Computed values

hexagonal Sn3Ba2Ge3 in P-6m2, no. 187; r2SCAN; volume 29.8 Å³/atom
Sr4La4Al7ReO24 in P-43m; r2SCAN; bulk modulus 189 GPa